amorphous oxide of In and Zn in the atomic ratio 1:1, In atom (with a share of the trapped electrons; neighbours O at 2.11, 2.14, 2.26 and 2.46 Å; nearest metal In at 2.83 Å; 1.69 Å from the defect) at an O vacancy with one H 4.6 Å away (charge -1; as H on metal; the missing O was bonded to 3 In and 1 Zn; the metals nearest to the vacant site are In at 1.7 Å, In at 2.3 Å, In at 2.5 Å, In at 2.5 Å and Zn at 3.5 Å) by LAK ΔSCF on r2SCAN geometries (remark: not checked against measurements; a learned potential made the glass; it may ionize in a larger cell; metals trap two of the electrons, and in HSE06 such forms are almost never as stable as charge +1; without the cell's charged background, about 0.2 eV higher per unit of positive charge) → core-level In 3d binding-energy shift (relative to its element's mean in the defect-free film) -0.65 eV